PBEsol ΔSCF on r2SCAN+rVV10 geometries predicts that a surface Ga atom (bonded to 3 N, and to O of the adsorbate; 0.1 Å above the adsorbate-free surface's top heavy atom) beside reacted H2O (split into OH (on Ga) and H (on N)) on bare GaN(10-10) (coverage 1.01 per nm²) (remark: its lab check passed, but had no case like this; other products may be lower) has a Ga 2p3/2 core-level shift with respect to the substrate line of 0.14 eV.